First-principles data

According to DFT (PBEsol), MgCu2-type HoAl2 has a D_calc of 6.21 g/cm³ and a D(E_F) of 0.76 per eV per atom. As measured, it has a density of 6.095 g/cm³ (X-ray density).